Simulation summary

amorphous Ga-Zn-O with Ga:Zn = 5:1, Ga atom (bonded to 4 O; 3.66 Å from the defect) at an O vacancy holding one H (charge +1; as H on metal; the missing O was bonded to 3 Ga; nearest metals Ga at 1.8 Å, Ga at 2.1 Å, Ga at 2.9 Å, Ga at 3.1 Å and Ga at 3.7 Å) / HSE06 on r2SCAN geometries (remark: such values missed their lab check; a learned potential made the glass; includes a lasting rearrangement of the glass) / ⁷¹Ga quadrupole coupling C_Q (eQV_zz/h) 8.1 MHz
amorphous In-Ga-O with In:Ga = 3:1, Ga atom (bonded to 4 O; 2.83 Å from the defect) at an O vacancy holding one H (charge +1; as H on metal; the missing O was bonded to 3 In; nearest metals In at 2.2 Å, In at 2.5 Å, In at 2.6 Å, In at 2.8 Å and Ga at 3.0 Å) / HSE06 on r2SCAN geometries (remark: such values missed their lab check; a learned potential made the glass) / ⁷¹Ga quadrupole coupling C_Q (eQV_zz/h) -8.2 MHz
amorphous Ga-Zn-O with Ga:Zn = 2:1, Ga atom (bonded to 4 O; 3.27 Å from the defect) at an O vacancy (charge +2; the missing O was bonded to 3 Ga; nearest metals Ga at 2.5 Å, Ga at 3.3 Å, Zn at 3.3 Å, Zn at 3.4 Å and Ga at 3.5 Å) / HSE06 on r2SCAN geometries (remark: such values missed their lab check; a learned potential made the glass; includes a lasting rearrangement of the glass) / ⁷¹Ga quadrupole coupling C_Q (eQV_zz/h) -20.7 MHz
amorphous In-Ga-Zn oxide (In:Ga:Zn = 1:4:1), Ga atom (bonded to 4 O; to 5 O without the defect; 2.37 Å from the defect) at an O vacancy holding one H (charge -1; as H on metal; the missing O was bonded to 3 Ga and 1 Zn; nearest metals Ga at 1.5 Å, Ga at 1.8 Å, Zn at 2.2 Å, Ga at 2.4 Å and Zn at 3.4 Å) / LAK on r2SCAN geometries (remark: such values missed their lab check; a learned potential made the glass; it may ionize in a larger cell; metals trap two of the electrons, and in HSE06 such forms are almost never as stable as charge +1) / ⁷¹Ga quadrupole coupling C_Q (eQV_zz/h) -17.6 MHz